DFT results

CuGe2 (C2/m) | DFT-r2SCAN | volume: 16.5 Å³ per atom